According to r²SCAN, Na2LiRhH4 (Cmcm) has a formation energy per atom of -0.37 eV per atom.
According to r²SCANh, CaLa11In8Ga12O48 (F222, #22) has a formation energy per atom of -2.68 eV per atom.